r²SCAN run on CuBa2Te3 (Pnma, no. 62) finished: density = 5.65 g/cm³, energy above competing phases = 69 meV/atom, cohesive energy = 3.84 eV/atom, states at Fermi level = 0.71 per eV per atom
r2SCAN+U+rVV10 run on VBi2O4 (P2_1/c, no. 14) finished: density = 8.03 g/cm³, energy above competing phases = 238 meV/atom, states at Fermi level = 0.36 per eV per atom